Calculated properties

DD-PBE0 on HSE06 geometries gives the B(Ga)–As(Ga) center in gallium monoarsenide (charge +1, spin 1/2, about Cs symmetry, nucleus: As with 3 Ga at 2.46 to 2.47 Å and 1 As at 2.57 Å, 4.5 Å from the atom with the most spin) (remark: the isotropic part lacks core polarization) a Fermi contact hyperfine constant of ⁷⁵As of 195 MHz and a ⁷⁵As anisotropic hyperfine constant b (A∥ = a + 2b) of 65.2 MHz.